Computed values

Q: What does CHGNet 0.3.0 (machine-learned potential) give for B2 HfCo (remark: not the ground state)?
A: The VRH shear modulus G is 16.84 GPa, the isotropic Young's modulus in the Voigt–Reuss–Hill (VRH) scheme is 48.58 GPa, the c11 is 164.2 GPa, the c12 is 127.7 GPa, the c44 is 15.95 GPa and the Poisson's ratio (Hill) is 0.442.